DFT results

Q: What does transition-state theory on HSE06-D3(BJ)//r2SCAN+rVV10 give for Mo(CO)6 adsorbed on a full inhibitor layer of butylamine (bound by BuNH2 → C4H11N*; 1.7 per nm²) on a-Si3N4 with an areal density of 4.3 per nm² for NH2 and 4.3 per nm² for NH (1.16 nm² cell, gas at 10 Pa) (remark: not checked against measurements; one patch of a glass that a learned potential made; the slab has a lower form; with estimated vibrations)?
A: The log10 of the fractional coverage of physisorbed or chemisorbed intact molecules in equilibrium with the gas at 250 °C, not counting reactions is -7.2.

Q: What does transition-state theory on r2SCAN+rVV10 give for FC6H4NH2 adsorbed on amorphous Al2O3 with 7.2 OH per nm² (1.11 nm² cell, gas at 10 Pa) (remark: not checked against measurements; one patch of a glass that a learned potential made; the slab has a lower form)?
A: The log10 of the fractional coverage of physisorbed or chemisorbed intact molecules in equilibrium with the gas at 250 °C, not counting reactions is -1.4.

Task: estimate the transition-state theory on optB88-vdW//r2SCAN+rVV10 result for HfCl4 adsorbed on a full inhibitor layer of methanethiol (bound by MeSH → CH3S* + ½ H2; 6.3 per nm²) on Ru (0001), bare (1.57 nm² cell, gas at 10 Pa) (remark: not checked against measurements; the inhibitors move aside, over an unknown barrier; with estimated vibrations).
Answer: log10 of the fractional coverage of physisorbed or chemisorbed intact molecules in equilibrium with the gas at 250 °C, not counting reactions -5.6

Task: estimate the transition-state theory on HSE06-D3(BJ)//r2SCAN+rVV10 result for tetrakis(dimethylamido)hafnium adsorbed on a full inhibitor layer of aniline (bound by aniline + OH* → C6H6N* + H2O; 4.2 per nm²), less one molecule per cell, on a-HfO2 with an OH site density of 6.7 sites/nm² (1.19 nm² cell, gas at 10 Pa) (remark: not checked against measurements; one patch of a glass that a learned potential made; with estimated vibrations).
Answer: log10 of the fractional coverage of physisorbed or chemisorbed intact molecules in equilibrium with the gas at 250 °C, not counting reactions -6.4